DFT results

According to HSE, the point defect v_Al^{0} in Al2SrS4 (space group #66) (28-atom cell) has a calculated max. energy gap near EF of 2.059 eV and a calculated energy of the lowest unoccupied state relative to the highest occupied state of 0.000 eV. According to HSE, the point defect Mg_In (site 5 of 5) in SnIn5Sb3Te (space group #1) (1 in 15) has a calculated max. energy gap near EF of 0.364 eV and a calculated energy of the lowest unoccupied state relative to the highest occupied state of 0.000 eV. At the MS2 level, Ta substituting for V (site 1 of 2) in HfV2MoO6 (space group R3) (1 in 8) (remark: doubtful) shows a calculated max. energy gap near EF of 0.276 eV and a calculated energy of the lowest unoccupied state relative to the highest occupied state of 0.000 eV. At the HSE level, the point defect Se_i^{0} in Hg3CdSeTe3 (space group #38) (32-atom cell) shows a calculated max. energy gap near EF of 0.661 eV and a calculated energy of the lowest unoccupied state relative to the highest occupied state of 0.661 eV. According to HSE, the point defect v_H^{0} in TcCa2LiH6 (space group #225) (40-atom cell) has a calculated max. energy gap near EF of 1.498 eV, a calculated energy of the lowest unoccupied state relative to the highest occupied state of 1.498 eV, a total spin magnetic moment of the cell of 1 Bohr magnetons and a largest atomic spin magnetic moment of 0.092 Bohr magnetons. According to HSE, the point defect Al_Pb (site 1 of 2) in CdPbSe2 (space group #12) (1 in 12) has a calculated max. energy gap near EF of 1.027 eV and a calculated energy of the lowest unoccupied state relative to the highest occupied state of 0.000 eV. According to r2SCAN+D3(BJ), the point defect v_Sb^{0} (4-fold site) in Cu2Mg2Ba3Sb4 (space group #164) (44-atom cell) has a calculated max. energy gap near EF of 0.382 eV and a calculated energy of the lowest unoccupied state relative to the highest occupied state of 0.000 eV. At the r²SCAN level, NiAsO2 (space group P1) (remark: not the ground state) shows a calculated max. energy gap near EF of 0.572 eV and a calculated energy of the lowest unoccupied state relative to the highest occupied state of 0.572 eV. At the evGW0@r2SCAN level, the point defect Hg_Cd in CdCu2GeSSe3 (space group #1) (1 in 5) shows a calculated max. energy gap near EF of 0.337 eV and a calculated energy of the lowest unoccupied state relative to the highest occupied state of 0.337 eV. According to B3LYP, Ba3Sr5Ti8O24 (space group P4/mmm) has a calculated max. energy gap near EF of 3.518 eV and a calculated energy of the lowest unoccupied state relative to the highest occupied state of 3.518 eV. At the rVV10 level, the point defect Sn_Se^{0} (site 2 of 3) in SnHf3Se8 (space group #10) (24-atom cell) shows a calculated max. energy gap near EF of 0.527 eV and a calculated energy of the lowest unoccupied state relative to the highest occupied state of 0.527 eV. At the HSE level, the point defect F_S (site 2 of 3) in V5S8 (space group #12) (1 in 16) (remark: doubtful: the cell isn't fully relaxed) shows a calculated max. energy gap near EF of 0.845 eV, a calculated energy of the lowest unoccupied state relative to the highest occupied state of 0.845 eV, a total spin magnetic moment of the cell of 19 Bohr magnetons and a largest atomic spin magnetic moment of 1.938 Bohr magnetons.